harmonic transition-state theory on r2SCAN+rVV10//rev-vdW-DF2 run on reaction Al(N(CH3)2)(acac)* → Al(acac)* + N(CH3)2* on Al-terminated θ-CuAl2(001), acac: acetylacetonate (remark: the same calculation in rev-vdW-DF2 missed its lab check on barriers; the surface itself rearranges) finished: log10 kb (s⁻¹ per site, unit coverages) at 300 °C = 9.6
harmonic transition-state theory on RPBE//rev-vdW-DF2 run on the reaction Al(CH2CHCH2)(N(CH3)2)2* → Al(N(CH3)2)2* + CH2CHCH2* on Al/Co-terminated CoAl(110) finished: log10 kb (s⁻¹ per site, unit coverages) at 300 °C = 5.1, log10 of the reaction probability per gas-surface collision at 300 °C = -2.4
harmonic transition-state theory on optB88-vdW//rev-vdW-DF2 run on BHF2(ads) → BF2(ads) + H(ads) on the Rh(111) surface (remark: the same calculation in rev-vdW-DF2 missed its lab check on barriers; no saddle, as the path falls straight to the products; a reactant or product has no intact minimum) finished: log10 kb (s⁻¹ per site, unit coverages) at 300 °C = 6.3
harmonic transition-state theory on RPBE//rev-vdW-DF2 run on reaction TiF4* + Al* → TiF3* + AlF* on Al-terminated γ-TiAl(110) (remark: may include the slab's own magnetism; the saddle is only one stage's, and another may be higher; DFT didn't follow the whole path) finished: log10 kb (s⁻¹ per site, unit coverages) at 300 °C = 6.3
harmonic transition-state theory on RPBE//rev-vdW-DF2 run on decomposition of the OH adsorbate to H and O adatoms on aluminum-terminated Al3Ta(110) (remark: a lower minimum than the products' lies just after the saddle) finished: log10 kb (s⁻¹ per site, unit coverages) at 300 °C = 5.8
harmonic transition-state theory on optB88-vdW//rev-vdW-DF2 run on surface reaction SiI3CH3_ads → CH3_ads + SiI3_ads over Mo(110) (remark: the same calculation in rev-vdW-DF2 missed its lab check on barriers; it probably has a faster way to split; only an estimate, as no saddle converged; a reactant or product has no intact minimum) finished: log10 kb (s⁻¹ per site, unit coverages) at 300 °C = -2.7
harmonic transition-state theory on RPBE//rev-vdW-DF2 run on formation of HCO* and H* from CHOH* on the Mo/N-terminated β-Mo2N(001) slab finished: log10 kb (s⁻¹ per site, unit coverages) at 300 °C = -1.8
harmonic transition-state theory on RPBE//rev-vdW-DF2 run on CHCCCHC* → CHCC* + CHC* on the Si-terminated C49-TiSi2(021) surface (a < c < b) finished: log10 kb (s⁻¹ per site, unit coverages) at 300 °C = 4.6
harmonic transition-state theory on RPBE//rev-vdW-DF2 run on the reaction NbH2(Cp)* → NbH(Cp)* + H* on Si-terminated NbSi2(10-12) finished: log10 kb (s⁻¹ per site, unit coverages) at 300 °C = 9.3
harmonic transition-state theory on r2SCAN+rVV10//rev-vdW-DF2 run on cyclo[CCCHCHCH]* → CCHCHCHC* on Si-terminated TaSi2(10-12) (remark: the same calculation in rev-vdW-DF2 missed its lab check on barriers) finished: decadic logarithm of the backward rate coefficient in s⁻¹ at 300 °C = 2.5
harmonic transition-state theory on RPBE//rev-vdW-DF2 run on reaction Ru(Me-amd)2(CO)2* → Ru(Me-amd)2(CO)* + CO* on Ru/Si-terminated CsCl-type RuSi(110), Me-amd: N,N'-dimethylacetamidinate (remark: no saddle, as the path falls straight to the products) finished: log10 kb (s⁻¹ per site, unit coverages) at 300 °C = -5.2, log10 of the reaction probability per gas-surface collision at 300 °C = -24.8
harmonic transition-state theory on RPBE//rev-vdW-DF2 run on the reaction cyclo[C(CCH)CCHCHCH]* → cyclo[C(C)CCHCHCH]* + CH* on Ni/Si-terminated NiSi(111) (remark: the surface itself rearranges; a much lower path may exist) finished: log10 kb (s⁻¹ per site, unit coverages) at 300 °C = 0.2